ordered Sn0.5Ge0.5Pb2 (P3m1, no. 156) | vdW-DF3-opt2 | DOS near EF (about ±0.4 eV): 0.279 states/eV per atom